Simulation summary

| Formula | Symmetry | System | Functional | Remark | Result |
|---|---|---|---|---|---|
| hcp Ag | - | Pd at a substitutional site, 1 of 36 replaced | DFT-HSE06 | - | density of states within about 0.4 eV of the Fermi level 0.255 states/eV per atom |
| Pt3Ni | Pmmm | - | EV93 | - | magnetic moment 0.5 μB per atom |
| ZrNbO4 | C2/m | (001) face, film 6.4 angstroms in thickness | DFT-PBEsol | doubtful: a missing or small moment may come from starting with too little spin, or none | surface energy 0.9 J/m² |
| NpAl4 | Imma | In-on-Al substitution (11-fold site), x_In = 6.25% | DFT-r2SCAN | not the ground state | density of states within about 0.4 eV of the Fermi level 0.518 states/eV per atom; spin polarisation near the Fermi level 24.93 %; net spin moment of the cell 16.13 μB; largest spin moment on one atom 3.728 μB |